Computed values

Task: estimate the r2SCAN-L result for Pb$_4$Ca$_2$Te$_2$Se$_3$S (Pmmm).
Answer: strong-absorption onset (α = 10 μm⁻¹) 1.868 eV, reflectance at 589 nm 43.01 %, refractive index n (λ = 589 nm) 4.595, imaginary part of the refractive index at 589 nm 0.973, refractive index n (λ = 193 nm) 0.855 and imaginary part of the refractive index at 193 nm 1.735